{"formula": "monoclinic WAs2 (tungsten diarsenide)", "sg": "C2/m, no. 12", "case": "germanium at the arsenic position (Ge_As) (6-fold site), 1 out of 24", "xc": "OFR2", "remark": "doubtful: it includes the strain energy of another functional's geometry", "substitution energy [eV]": -0.1}